First-principles data

At the HSE level, the point defect O_As in Al2CaBa2As4 in C2/m, #12 (site multiplicity 4, Wyckoff letter i, coordinates 0.47, 0, 0.25) shows a transition level above valence band (+1/0) of 0.82 eV and a transition level below conduction band (+1/0) of 0.01 eV.

At the HSE level, the point defect Li_Ca in TiSc2CaO6 in R3, #146 shows a transition level above valence band (+1/-1) of 1.06 eV and a transition level below conduction band (+1/-1) of 4.14 eV.

At the DD-RSH-CAM level, the point defect F_O in alpha-quartz silica (remark: further charges may be stable) shows a transition level above valence band (+1/-1) of 7.47 eV and a transition level below conduction band (+1/-1) of 3.48 eV.

At the HSE level, the point defect Mg_Na in PbNaB5O9 in P21/c, #14 (remark: further charges may be stable) shows a transition level above valence band (+1/0) of 4.90 eV, a transition level below conduction band (+1/0) of 1.05 eV, a transition level above valence band (0/-1) of 5.33 eV and a transition level below conduction band (0/-1) of 0.62 eV.

At the HSE level, O vacancy in Tm2Ti2O7 in Fd-3m (site 48f at 0.42 0.12 0.12) (remark: further charges may be stable; 4f levels left out) shows a transition level above valence band (+2/0) of 3.70 eV and a transition level below conduction band (+2/0) of 0.71 eV.

At the r2SCAN+rVV10 with HSE06 band edges level, In on Sn's site in ilmenite-type TiSnO3 in R-3 (remark: further charges may be stable) shows a transition level above valence band (0/-1) of 0.24 eV and a transition level below conduction band (0/-1) of 1.65 eV.

According to HSE, a nearest-neighbor Ga_Si–F_i pair in 4H-silicon carbide in P63mc, #186 (remark: at or just beyond a band edge in HSE06) has a transition level above valence band (+1/0) of -0.08 eV and a transition level below conduction band (+1/0) of 3.22 eV.

At the DD-RSH-CAM level, the point defect Mg_Hf in HfO2 (hafnia) in Pca21, #29 shows a transition level above valence band (+2/+1) of 0.58 eV, a transition level below conduction band (+2/+1) of 6.61 eV, a transition level above valence band (+1/0) of 1.75 eV, a transition level below conduction band (+1/0) of 5.44 eV, a transition level above valence band (0/-2) of 2.10 eV and a transition level below conduction band (0/-2) of 5.09 eV.